crystal  space group  case  method  remark  result
amorphous Al2O3 with 7.2 OH/nm²  -  MoCl5 adsorbed on a full inhibitor layer of hexafluoroacetylacetone (enol) (bound by Hhfac + OH* → C5HO2F6* + H2O; 2.7 per nm²), less one molecule per cell,, 1.11 nm² cell, gas at 10 Pa  transition-state theory on rev-vdW-DF2//r2SCAN+rVV10  not checked against measurements; one patch of a glass that a learned potential made; the slab has a lower form; with estimated vibrations  log10 of the equilibrium fractional coverage by the intact molecule, ignoring reactions (400 °C) -9.9
Al3Li  No. 221  0.2 at.% excess Al  r2SCAN + transition-state theory with r2SCAN vibrations  this method missed its lab check on diffusion in compounds; a lower path may exist  Arrhenius activation energy at 300 °C of the net-transport (not tracer) diffusivity of whole formula units 1.87 eV; log10 of the net-transport (not tracer) diffusivity of whole formula units in cm²/s at 100 °C -25.3; log10 of the net-transport (not tracer) diffusivity of whole formula units in cm²/s at 300 °C -16.7; log10 of the net-transport (not tracer) diffusivity of whole formula units in cm²/s at 400 °C -14.3; prefactor of the net-transport (not tracer) diffusivity of whole formula units 0.5 cm²/s; activation volume of the net-transport (not tracer) diffusivity of whole formula units 1.01 atomic volumes
amorphous Ta2O5 with 4.7 OH/nm²  -  reaction Ru(dmbd)(CO)3 → Ru(dmbd)(CO)2* + CO (Ru(dmbd)(CO)3 = tricarbonyl(2,3-dimethylbutadiene)ruthenium), 1.27 nm² cell, gas at 10 Pa  transition-state theory on optB88-vdW//r2SCAN+rVV10  not checked against measurements; one patch of a glass that a learned potential made; other bonds change too; the slab has a lower form  Arrhenius activation energy of desorption of the gaseous product (250 °C) 0.23 eV; log10 of the rate constant of desorption of the gaseous product in s⁻¹ (250 °C) 11.9
Pb2ZrTiO6  No. 160  F_i center  HSE06  a lower state may be missing; the guest may have taken a host atom's site; a further charge may be stable; this method missed its lab check  highest stable charge 1 e
ZrSi2-type HfSi2  -  -  RPBE  not checked against measurements  electron-phonon coupling constant λ 0.261; transport electron-phonon coupling constant λ_tr (along a) 0.261; transport electron-phonon coupling constant λ_tr (along b) 0.261; transport electron-phonon coupling constant λ_tr (along c) 0.254; logarithmic average phonon energy ω_log 22.4 meV
a-InGaZnO4 (cooling rate 3 K/ps)  -  Zn atom (bonded to 4 O; 3.44 Å from the defect) at an O vacancy (charge +2; the missing O was bonded to 1 In, 2 Ga and 1 Zn; nearest metals In at 2.2 Å, Zn at 2.4 Å, Ga at 2.5 Å, Ga at 2.8 Å and In at 3.1 Å)  r2SCAN  not checked against measurements; a learned potential made the glass; without the cell's charged background, about 0.2 eV higher per unit of positive charge; with the core hole its sign may differ  initial-state Zn 1s binding-energy shift (relative to its element's mean in the defect-free film) 0.20 eV; initial-state Zn 1s binding-energy shift (relative to the same atom without the defect) -0.02 eV
RuCp2 adsorbed on α-quartz SiO2(0001) with 9.7 geminal silanols per nm²  -  coverage 0.70 per nm², intact  r2SCAN+rVV10  this method missed its lab check  adsorption energy (negative if bound) -0.59 eV
N2O on O-precovered Ru(0001) (quarter monolayer, hcp hollows, 2×2 periodicity)  -  coverage 0.99 per nm², intact  r2SCAN+rVV10  not checked against measurements; at best metastable, as a reacted form is lower in r2SCAN+rVV10  adsorption energy (negative if bound) -0.87 eV
Y_Hf–V_O pair at the 180° domain wall lying in the (100) plane of the polar o-phase (Pca2₁) of Hf0.5Zr0.5O2  -  with the tetragonal pattern reversed and the polar layers in register, cations ordered in planes that alternate along c, charge +1, defect at (0, 0, 0) and (0.25, -0.25, 0.25) of the non-polar parent's cell, 3-fold O site, one defect per 51 Å² of wall  PBEsol on r2SCAN+rVV10 geometries  not checked against measurements; the wall slides freely from some places; uncorrected for its images' field, which can attract the wall  binding energy to the wall (positive if they attract) 1.190 eV
amorphous ternary oxide containing indium and gallium in a mole ratio of 3 to 1  -  In atom (bonded to 5 O; to 6 O without the defect; 3.61 Å from the defect) at interstitial H (charge -1; as H on metal; nearest metals In at 1.8 Å, In at 2.0 Å, Ga at 2.4 Å, In at 2.9 Å and In at 3.5 Å)  r2SCAN  such values missed their lab check, which had only other elements; a learned potential made the glass; usually not the lowest form at this charge; includes a lasting rearrangement of the glass  quadrupole coupling C_Q of ¹¹⁵In -229 MHz; field-gradient asymmetry η 0.81
AlN (wurtzite), Lu content 16.7% of cation sites  -  (0001) film at -1% biaxial strain, one quasi-random Al40Lu8N48 cell, lowest unconstrained path found for polarization reversal in 48 formula units  r2SCAN  not checked against measurements  switching barrier 69.3 meV per formula unit
La/Ta co-doped orthorhombic Pbcn HfO2 with 12.5% La and 12.5% Ta on the cation sites  -  stress-free, one quasi-random Hf24La4Ta4O64 cell  HSE06 on r2SCAN+rVV10 geometries  not checked against measurements  calculated band gap (counting any defect levels) 5.48 eV
MgNiGe  No. 62  (100) top surface, current along [010], single crystal with fully diffuse surfaces  r2SCAN + a Boltzmann size-effect model  not checked against measurements; its bulk resistivity comes from a calculation that missed its lab check  thin-film resistivity at 295 K (5 nm thick) 20.3 μΩ cm; thin-film resistivity at 295 K (10 nm thick) 16.4 μΩ cm; thin-film resistivity at 295 K (20 nm thick) 14.4 μΩ cm
wurtzite Al0.67Sc0.33N(0001) film sandwiched between two Al(111) electrodes under short-circuit boundary conditions  -  8 cation planes thick, ordered alloy with zigzag chains of the rarer cation, fcc Al strained to fit the film, abrupt single-domain model, with 1/3 N removed for each outermost cation at its top interface, polarized away from the top interface  TASK on r2SCAN+rVV10 geometries  not checked against measurements  out-of-plane electric field in the film (negative if it opposes the polarization) 2.3 MV/cm
oxygen vacancy in amorphous mixed Ga–Zn oxide, metal ratio Ga:Zn = 5:1  -  mean over sites  DD-PBE0  a learned potential made the glass; not checked against measurements  lowest single-hop barrier (charge +2, the vacancy moves) 0.76 eV
amorphous InGaZnO_x (In/Ga/Zn molar ratio 5/1/6)  -  O atom (neighbours Zn at 1.96 Å (which has 4 O), Zn at 2.02 Å (4 O), In at 2.09 Å (4 O), Zn at 2.10 Å (4 O); 2.3 Å from the defect) at an O vacancy (charge 0; the missing O was bonded to 2 In and 2 Zn; nearest metals Zn at 2.1 Å, In at 2.3 Å, Zn at 2.3 Å, In at 2.5 Å and Zn at 2.9 Å)  r2SCAN with a full core hole  such values missed their lab check; a learned potential made the glass; it may ionize in a larger cell  shift of the onset of the O K-edge absorption (relative to the same atom without the defect) -0.30 eV; shift of the centroid of the O K-edge absorption (relative to the same atom without the defect) -0.01 eV
Mg3Pt2Al  No. 227  r2SCAN structure  PBEsol  -  product ρλ of resistivity and mean free path (constant mean free path) 18.0 ×10⁻¹⁶ Ω m²
hydroxylated wurtzite ZnO(0001), OH_br density = 5.6 nm⁻² (br = bridging)  -  reaction O-H* + Sn(iPr)(NMe2)3 → O-Sn(iPr)(NMe2)2* + HNMe2 (first ligand exchange), 1.08 nm² cell  rev-vdW-DF2//r2SCAN+rVV10  not checked against measurements; the polar slab has an unscreened field  adsorption energy before reaction (negative if bound) -1.69 eV; reaction energy (from the separated reactants to the separated products) -1.39 eV; reaction energy (from the separated reactants to the separated products, at the best site found) -1.70 eV; reaction energy (from the separated reactants to the adsorbed products, before desorption) -1.98 eV; desorption energy of the gaseous product 0.59 eV
reaction CH3C(CH2)N* + O* → CH3C(CH)N* + OH* on the Co(0001) surface  -  -  r2SCAN+rVV10//rev-vdW-DF2  not checked against measurements  reaction energy (each species adsorbed separately) 0.27 eV
clean, 2×1-reconstructed three-layer Ge film on Si(001)  -  reaction BH3(g) → BH2* + H* (dissociative adsorption) at the two atoms of one dimer (bare Ge and bare Ge), 2.36 nm² cell  r2SCAN+rVV10  -  length of the new B-Ge bond in the product 1.98 Å; length of the new H-Ge bond in the product 1.55 Å
Mo2N  No. 141  interstitial W (W_i) diffusion  r2SCAN  -  Bader charge of W (in the lowest state) 0.87 e; magnetic moment of W (in the lowest state) 0.0 μB; relaxation volume (in the lowest state) 21.5 Å³; shortest W-N distance (in the lowest state) 2.09 Å; shortest W-Mo distance (in the lowest state) 2.61 Å
Cl2 adsorbed at the bare (010) face of β-Ga2O3  -  coverage 0.73 per nm², reacted: split into Cl (on O) and Cl (on Ga), 1 Cl-Cl bond opened  ωB97M-V//r2SCAN+rVV10  not checked against measurements; the surface is metastable, as it has a lower form; other products may be lower  reactive adsorption energy from the gas (negative if exothermic) -1.92 eV
gas-phase reaction TaEt4 → TaEt3 + Et  -  -  r2SCAN-D4//PBE0-D3(BJ)  a ground state's spin is unsure  bond dissociation enthalpy at 298 K 262.9 kJ/mol
CHCCCHCHC adsorbed on the Ir(211) surface precovered with 5.5 × 10^14 O atoms/cm²  -  1.09 nm² cell  rev-vdW-DF2  -  shortest bond from adsorbate C to surface Ir 1.95 Å; longest C-C bond length within the adsorbate 1.45 Å; longest C-H bond length within the adsorbate 1.10 Å